Computed values

r2SCAN+rVV10 gives ammonium chloride phase III a ρ of 1.62 g/cm3 and a cohesive energy (E_coh) of 3.28 eV atom⁻¹. Experimentally, NH4Cl (solid, Pm-3m) has a density of 1.53 g/cm³ (298 K) and a cohesive energy of 1779.4 kJ/mol, or 3.0737 eV per atom (298 K).
r²SCAN gives AgMoO2(PO4) (space group C2) a ρ of 4.10 g/cm3, a decomposition energy (negative if stable) of 51 meV/atom and a cohesive energy (E_coh) of 5.08 eV atom⁻¹.
r²SCAN gives the rhodium palladium hydride Rh2PdH2 (space group I-4m2) a ρ of 10.38 g/cm3, a cohesive energy (E_coh) of 3.90 eV atom⁻¹ and a density of states at the Fermi level of 0.515 per eV per atom.
r²SCAN predicts that the radium zirconium sulfide RaZr4S8 (space group R3m) has a ρ of 3.83 g/cm3, a decomposition energy (negative if stable) of 5 meV/atom, a cohesive energy (E_coh) of 5.62 eV atom⁻¹ and a density of states at the Fermi level of 0.39 per eV per atom.
r²SCAN gives the yttrium magnesium osmium hydride YMgOsH6 (space group F-43m) a ρ of 6.18 g/cm3, a decomposition energy (negative if stable) of 88 meV/atom, a cohesive energy (E_coh) of 3.54 eV atom⁻¹ and a density of states at the Fermi level of 0.36 per eV per atom.
r²SCAN gives Rb2Mg2HF5 (space group P4/mmm) a ρ of 3.90 g/cm3, a decomposition energy (negative if stable) of 10 meV/atom and a cohesive energy (E_coh) of 4.16 eV atom⁻¹.
r²SCAN gives intermetallic V5Al (space group P-3m1) a ρ of 5.59 g/cm3, a cohesive energy (E_coh) of 4.66 eV atom⁻¹ and a density of states at the Fermi level of 1.01 per eV per atom.
r2SCAN+rVV10 predicts that dimanganese arsenide (Mn2As) (space group P4/nmm) has a ρ of 6.78 g/cm3, a decomposition energy (negative if stable) of -42 meV/atom, a cohesive energy (E_coh) of 3.71 eV atom⁻¹ and a density of states at the Fermi level of 0.36 per eV per atom.
r2SCAN+rVV10 gives ZnAl2SiP4 (space group P-42m) a ρ of 2.87 g/cm3, a decomposition energy (negative if stable) of 31 meV/atom and a cohesive energy (E_coh) of 4.05 eV atom⁻¹.
r²SCAN predicts that the lutetium thallium nitride Lu3TlN (space group Pm-3m) has a ρ of 12.24 g/cm3, a decomposition energy (negative if stable) of -45 meV/atom, a cohesive energy (E_coh) of 5.04 eV atom⁻¹ and a density of states at the Fermi level of 0.36 per eV per atom.
r²SCAN gives KGeF5 (space group P212121) a ρ of 3.46 g/cm3, a decomposition energy (negative if stable) of -31 meV/atom and a cohesive energy (E_coh) of 4.17 eV atom⁻¹.
r²SCAN predicts that potassium tetraperoxotantalate(V) (K3Ta(O2)4) (space group I-42m) has a ρ of 3.93 g/cm3, a decomposition energy (negative if stable) of 122 meV/atom and a cohesive energy (E_coh) of 4.34 eV atom⁻¹.
r2SCAN+rVV10 gives antiperovskite Ca3SbN a ρ of 3.77 g/cm3 and a cohesive energy (E_coh) of 4.18 eV atom⁻¹.
r²SCAN gives B-V2O5 (space group C2/c) a ρ of 4.23 g/cm3 and a cohesive energy (E_coh) of 5.79 eV atom⁻¹. Experimentally, V2O5 (Pmmn) has a cohesive energy of 5.68 eV per atom (atomization enthalpy at 298 K, from measured heats, thermochemical cycle). Experimentally, V2O5 (orthorhombic, Pmmn) has a density of 3.352 g/cm³ (298 K).
r²SCAN gives Li2Si (space group R-3m) a ρ of 1.39 g/cm3, a decomposition energy (negative if stable) of 37 meV/atom, a cohesive energy (E_coh) of 2.84 eV atom⁻¹ and a density of states at the Fermi level of 0.17 per eV per atom. As measured, Li2Si (C2/m) has a density of 1.364 g/cm³.
r²SCAN gives the lithium zinc iodide LiZnI5 (space group Cm) a ρ of 3.83 g/cm3 and a cohesive energy (E_coh) of 1.99 eV atom⁻¹.
r²SCAN gives intermetallic CaBe3Zn (space group I4mm) a ρ of 3.00 g/cm3, a decomposition energy (negative if stable) of 307 meV/atom, a cohesive energy (E_coh) of 2.85 eV atom⁻¹ and a density of states at the Fermi level of 0.44 per eV per atom.
PBEsol predicts that intermetallic CaCu3Zn2 (space group Cmmm) has a ρ of 6.52 g/cm3 and a density of states at the Fermi level of 0.45 per eV per atom.
r²SCAN predicts that NbSbO4 (space group Pnna) has a ρ of 5.58 g/cm3, a decomposition energy (negative if stable) of -30 meV/atom and a cohesive energy (E_coh) of 5.69 eV atom⁻¹. Experimentally, NbSbO4 (stibiocolumbite, Pna21) has a density of 5.68 g/cm³.
optB86b-vdW gives ZnGaTeCl3 (space group C2/m) a ρ of 3.65 g/cm3 and a decomposition energy (negative if stable) of 49 meV/atom.
r²SCAN predicts that LaCu2Sn2 (space group P4/nmm) has a ρ of 7.78 g/cm3, a decomposition energy (negative if stable) of -22 meV/atom, a cohesive energy (E_coh) of 4.15 eV atom⁻¹ and a density of states at the Fermi level of 0.36 per eV per atom.
r²SCAN predicts that the sodium platinum boride NaPtB (space group Cmce) has a ρ of 7.00 g/cm3, a decomposition energy (negative if stable) of 60 meV/atom, a cohesive energy (E_coh) of 4.62 eV atom⁻¹ and a density of states at the Fermi level of 0.34 per eV per atom.
r2SCAN+rVV10 gives m-lithium zirconium oxide a ρ of 4.24 g/cm3, a decomposition energy (negative if stable) of -22 meV/atom and a cohesive energy (E_coh) of 5.96 eV atom⁻¹. Experiment gives Li2ZrO3 (C2/c) a density of 4150 kg/m³ (298 K, theoretical density).
r²SCAN gives intermetallic La3RhIr2Sn3 (space group P-62m) a ρ of 10.09 g/cm3, a decomposition energy (negative if stable) of 0 meV/atom, a cohesive energy (E_coh) of 5.46 eV atom⁻¹ and a density of states at the Fermi level of 0.73 per eV per atom.
r²SCAN gives intermetallic LuNiCd5 (space group Cmcm) a ρ of 9.42 g/cm3, a decomposition energy (negative if stable) of 13 meV/atom, a cohesive energy (E_coh) of 2.22 eV atom⁻¹ and a density of states at the Fermi level of 0.34 per eV per atom.
r2SCAN+rVV10 predicts that Bi2BrCl5 (space group C2) has a ρ of 4.76 g/cm3 and a cohesive energy (E_coh) of 2.77 eV atom⁻¹.
r²SCAN gives the magnesium mercury zinc sulfide MgHg2ZnS4 (space group I-42m) a ρ of 5.49 g/cm3, a decomposition energy (negative if stable) of 36 meV/atom and a cohesive energy (E_coh) of 2.74 eV atom⁻¹.
r2SCAN+rVV10 predicts that cubic CsSnBr3 (space group Pm-3m) has a ρ of 4.24 g/cm3, a decomposition energy (negative if stable) of 6 meV/atom and a cohesive energy (E_coh) of 3.09 eV atom⁻¹.
r²SCAN predicts that the barium cerium chloride BaCeCl6 (space group R-3) has a ρ of 3.02 g/cm3, a decomposition energy (negative if stable) of 31 meV/atom and a cohesive energy (E_coh) of 4.19 eV atom⁻¹.
r²SCAN predicts that the scandium ruthenium phosphide ScRuP (space group P-62m) has a ρ of 6.58 g/cm3, a decomposition energy (negative if stable) of -163 meV/atom, a cohesive energy (E_coh) of 5.86 eV atom⁻¹ and a density of states at the Fermi level of 0.30 per eV per atom.
r²SCAN predicts that the yttrium palladium arsenide YPd2As2 (space group I4/mmm) has a ρ of 8.09 g/cm3, a decomposition energy (negative if stable) of 100 meV/atom and a density of states at the Fermi level of 0.25 per eV per atom.
r2SCAN+rVV10 predicts that the lead palladium sulfide PbPdS (space group P213) has a ρ of 9.38 g/cm3, a cohesive energy (E_coh) of 3.99 eV atom⁻¹ and a density of states at the Fermi level of 0.212 per eV per atom.